DFT results

Mn2Au4Zn3 (space group C2/m) | PET-OMat-S (machine-learned potential) | enthalpy of formation: -0.1 eV per atom
Cs2NiTe2 (space group C2/m) | HSE06 (remark: doubtful: it includes the strain energy of another functional's geometry) | enthalpy of formation: -0.8 eV per atom
Ag4In3SbO4S4 (space group I4mm) | PBEsol | enthalpy of formation: -0.6 eV per atom
Ga2ZnN (space group Cmcm) | r²SCAN | enthalpy of formation: 0.1 eV per atom
Co$_3$RhNi$_2$ (space group P3m1, trigonal) | MACE-MPA-0 (machine-learned potential) | enthalpy of formation: 0.1 eV per atom
NbMoCo$_6$ (space group P-6m2, hexagonal) | LDA (remark: doubtful: it includes the strain energy of another functional's geometry) | enthalpy of formation: -0.2 eV per atom
Rb$_2$AgHoF$_6$ (space group P4/mcc, tetragonal) | mBEEF (remark: doubtful: it includes the strain energy of another functional's geometry) | enthalpy of formation: -3.1 eV per atom
Nb$_3$TiSi$_2$Sn$_2$ (space group P-3m1, trigonal), P-3m1 atomic arrangement with 20% mixed pairs | HSE06 (remark: doubtful: it includes the strain energy of another functional's geometry) | enthalpy of formation: -0.3 eV per atom